Simulation summary

An In atom (with a share of the trapped electrons; neighbours O at 2.10, 2.17, 2.31 and 2.33 Å; nearest metal Zn at 2.57 Å; 1.66 Å from the defect) at an O vacancy (charge 0; the missing O was bonded to 3 In and 1 Zn; nearest metals In at 1.7 Å, Zn at 1.7 Å, In at 2.3 Å, In at 2.6 Å and Ga at 3.6 Å) in InGaZnO4 with an amorphous structure was studied in HSE06 on r²SCAN geometries (remark: such values missed their lab check, which had only other elements; a learned potential made the glass), where its quadrupole coupling C_Q of ¹¹⁵In equals -314 MHz and its field-gradient asymmetry η equals 0.53.